First-principles data

crystal; space group; method; result
InZrHf; I4mm; HISS; "DOS within ~0.2 eV of EF 0.752 states/eV per atom; ⟨vF⟩ 4.112 10⁵ m/s"
Ti3Mo2Si3C8; P3m1; PET-OMAD-S (machine-learned potential); cell volume per atom 11.9 Å³/atom